First-principles data

DFT (PBE) gives Mg3SnO (No. 221) a volume of 16.9 Å³ per atom.

vdW-DF-C09 gives MoAl5 (No. 182) (-2% uniaxial strain along [0001]) a density of states within about 0.4 eV of the Fermi level of 0.198 states/eV per atom.